formula & space group & method & ω_max(Γ) of the simulation cell [cm-1] & total-energy difference E − E(ordered R-3) [meV/atom] \\
\hline
CdHfF6 & P-3 & SevenNet-l3i5 (machine-learned potential) & 679.6 & 159.2 \\